Calculated properties

Formula  Symmetry  Functional  Result
N₃PSi  P2₁  r2SCAN+rVV10  lowest optical phonon frequency ω_opt(Γ) 242 cm-1; highest optical phonon frequency for q → 0 including the nonanalytic term 1480 cm-1
TiS  P63/mmc  r2SCAN meta-GGA  lowest optical phonon frequency ω_opt(Γ) 244 cm-1; maximum phonon frequency ω_max at the Gamma point (no NAC) 346 cm-1
stibnite S₃Sb₂  -  r2SCAN+rVV10  lowest optical phonon frequency ω_opt(Γ) 24 cm-1; highest optical phonon frequency for q → 0 including the nonanalytic term 345 cm-1